Ga4SbP3As2 in Cm, -1% biaxial strain in the (001) plane; PBEsol; energy relative to the unstrained cell: 1.294 meV/atom; mean in-plane stress, positive in tension: -0.854 GPa
GeSi2N4 in Imma; GFN1-xTB (tight binding); electron effective mass: 0.35 electron masses